Calculated properties

r²SCAN gives the (110) surface of CrFeSi [F-43m] (13.1 Å film) a workfunction of 4.67 eV.

HSE gives the (100) face of tetragonal niobium nitride Nb4N5 [I4/m] (thickness t = 3.4 Å) a workfunction of 3.03 eV.

GGA-PBEsol gives the (10-10) face of trigonal La-Fe compound La2Fe3 [P-3m1] (thickness t = 7.0 Å) a workfunction of 3.17 eV.

HSE predicts that the (001) face of orthorhombic Ti-Nb-Co compound Ti2NbCo3 [Imma] (thickness t = 11.7 Å) has a workfunction of 4.30 eV.